Computed values

crystal; space group; system; theory; remark; result
an extra B atom in amorphous Ru50Ta50; -; in one cell, at the most stable site, with nearby atoms Ru 2.11, Ru 2.14, Ru 2.19, Ru 2.31, Ta 2.37, Ta 2.46, Ta 2.55, Ta 2.80 Å away; DFT (r2SCAN); a learned potential made the glass; "Bader charge of B -0.59 e; rough partial volume of B 5.4 Å³; largest displacement of a host atom (one of Ru) 0.47 Å"
h-BN; P6_3/mmc, no. 194; substitutional oxygen impurity at the nitrogen site neighboring a substitutional silicon impurity at the boron site, at the measured lattice, charge 0, atom: B with 2 N at 1.42 to 1.44 Å and 1 O at 1.44 Å, 1.4 Å from the defect; DFT (r2SCAN); -; "Bader charge of B (ground state) 2.26 e; change in the Bader charge of B (from the perfect crystal) 0.04 e"
ScAl; Pm-3m; B trapped at a vacancy of Sc, B next to 4 Al and 3 Sc; DFT (r2SCAN); -; "Bader charge of B -2.41 e; Bader volume of B 21.6 Å³"
4H-SiC; -; substitutional boron impurity at the carbon site neighboring a substitutional beryllium impurity at the silicon site, 4H polytype, charge -1, on the C site with 4 Si at 1.89 Å and the Si site with 4 C at 1.89 to 1.90 Å, atom: B with 3 Si at 1.92 Å and 1 Be at 2.49 Å, part of the defect; DFT (r2SCAN); -; Bader charge of B (ground state) -1.88 e